DFT results

1. a free-standing (010) film of 6 cation layers cut from polar orthorhombic (Pca21) HfO2, polar axis c, with 2 × (O replaced by 2 F) on each face per 26 Å² cell: HSE06 on r2SCAN+rVV10 geometries (remark: not checked against measurements; the bare film is only metastable; it may have no barrier to the lower form; only metastable) reaction energy relative to the bare film per O replaced by 2 F, consuming HF and releasing H₂O (negative if favorable) -2.433 eV, ionisation energy change ΔIE from the bare film (bulk band-edge reference, two-face average) -0.14 eV
2. α-cristobalite SiO2(101) with 4.9 single silanols per nm², band of the B-O stretch of O bonded to B and Si (one mode per cell) at the reacting site after the step O-SiMe3* + BCl3 → O-BCl2* + SiMe3Cl (earlier: SiMe3(NMe2) binds at O-H and loses NMe2 as HNMe2), 1.6 nm² cell: r2SCAN+rVV10 (remark: not checked against measurements; the product may have lower forms) infrared intensity I⊥ (per cell, field perpendicular to the surface plane) 390 km/mol
3. adsorbed CH₃CH₂I on Ru(0001) with preadsorbed CH₂CHCHCH₂ at 2.0 per nm², 1.02 nm² cell: rev-vdW-DF2 q_ads (Bader) 0.02 e, work-function difference between the surface with and without the adsorbate -0.39 eV, highest harmonic wavenumber of the adsorbate 3040 cm⁻¹
4. corundum (Al₂O₃), defect pair of a Si-on-Al substitution and a Zr-on-Al substitution, charge -2, atom: Al with 3 O at 1.79 Å, 2.4 Å from the defect: r2SCAN ground-state partial charge on aluminum from Bader analysis 2.38 e, change in Al Bader charge relative to the perfect crystal -0.13 e
5. ordered Hf₀.₅Zr₀.₅O₂ (No. 7), defect pair of a La-on-Hf substitution and a W-on-Hf substitution, polar orthorhombic phase, Hf and Zr in alternate (001) planes, charge +1, atom: Zr with 7 O at 2.01 to 2.30 Å, 3.5 Å from the defect: HSE06 ΔSCF on r2SCAN geometries (remark: such values missed their lab check, which had only other elements) Zr 3d XPS chemical shift relative to the defect-free host 0.24 eV